Computed values

Calculations on an O atom (in C2F3O2; bonded to C, and to Zr of the surface) of reacted CF3COOH (split into C2F3O2 (on Zr) and H (on O)) on hydroxyl-covered monoclinic ZrO2(-111) with a bridging OH density of 4.5 × 10¹⁴ cm⁻² (areal coverage of 0.75 per square nanometer) with r2SCAN on r2SCAN+rVV10 geometries (remark: other products may be lower) yield a Bader charge on O in the ground state of -1.27 e, a QTAIM charge of O in the presence of the core hole, including the hole's charge of -0.73 e and a screening electrons gained by the adsorbate with the core hole (Bader count, which overstates charge transfer) of 0.18.
With r2SCAN on r2SCAN+rVV10 geometries, we obtain for an O atom (bonded to C and Ga) of gaseous isopropoxodimethylgallium (GaMe2(OiPr)) (single molecule in vacuum) a Bader charge on O in the ground state of -1.20 e and a QTAIM charge of O in the presence of the core hole, including the hole's charge of -0.70 e.
With r²SCAN, we obtain for an O_{i} center in bixbyite In2O3 [Ia-3] (charge -2, atom: O with 4 In at 2.14 to 2.21 Å and 6 O at 2.56 to 2.61 Å, part of the defect) a ground-state Bader charge of O of -1.27 e and a Δq_Bader(O) relative to the pristine bulk of 0.02 e.
Calculations on an O atom (in OH; bonded to H, and to Si of the surface) of reacted H2O2 (split into O (on Si), OH (on Si) and H2O (with OH from the slab, with no bond to the surface)) on OH/H-terminated Si0.5Ge0.5(100) (OH on Si and H on Ge of each dimer, alternating sides along the row) (areal coverage of 0.82 per square nanometer) with r2SCAN on r2SCAN+rVV10 geometries (remark: one random arrangement of the alloy; other products may be lower) yield a Bader charge on O in the ground state of -1.46 e, a QTAIM charge of O in the presence of the core hole, including the hole's charge of -0.87 e and a screening electrons gained by the adsorbate with the core hole (Bader count, which overstates charge transfer) of 0.24.
With r²SCAN, we obtain for the v_{In}–Si_{Ga} pair in indium gallium zinc oxide InGaZnO4 [P2/m] (q = -2 defect on the In lattice site with d(In–O) = 2.15–2.21 Å (×6), Ga/Zn row-ordered model) a Bader atomic charge at a single O site (distance to defect centre: 3.3 Å) of -1.28 e, a Bader atomic charge at a single In site (distance to defect centre: 3.6 Å) of 1.93 e, a Bader atomic charge at a single O site (distance to defect centre: 4.1 Å) of -1.28 e, a Bader atomic charge at a single In site (distance to defect centre: 4.2 Å) of 1.94 e, a Bader atomic charge at a single O site (distance to defect centre: 4.3 Å) of -1.30 e and a Bader atomic charge at a single In site (distance to defect centre: 4.3 Å) of 1.93 e.
Calculations on a surface O atom (bonded to 3 La, and to Si of the adsorbate; 0.5 Å above the adsorbate-free surface's top heavy atom) beside the adsorbed product of the step SiMe3(NMe2) → SiMe3* + NMe2* on bare hexagonal La2O3(0001) (coverage 0.83 per nm²) with r2SCAN on r2SCAN+rVV10 geometries (remark: the product may have lower forms; a little less sure, as it converged slowly) yield a QTAIM charge of O in the presence of the core hole, including the hole's charge of -0.92 e.
Calculations on a surface O atom (bonded to H and 3 Al; 0.1 Å below the adsorbate-free surface's top heavy atom) beside reacted HBr (split into Br (on Al) and H (on O)) on clean α-Al2O3(0001) surface (areal coverage of 0.73 per square nanometer) with r2SCAN on r2SCAN+rVV10 geometries (remark: other products may be lower) yield a Bader charge on O in the ground state of -1.52 e and a QTAIM charge of O in the presence of the core hole, including the hole's charge of -0.97 e.
Calculations on an O atom (bonded to 1 Ti at 1.92 Å and 3 Hf at 2.19 to 2.43 Å; bonded to the added Ti; 4.2 Å into the monoclinic HfO2(010) from the electrode's outer plane) at Ti on Hf's site (3.2 Å into the monoclinic HfO2(010) from the electrode's outer plane) in a stack of monoclinic HfO2(010) between TiN(001) electrodes with 3.7 more O per nm² with r²SCAN (remark: one small model of the interface) yield a Bader charge on O in the ground state of -1.32 e and an electron gain Δn at the core-hole site (bands within ~1 eV of E_F) of 0.00.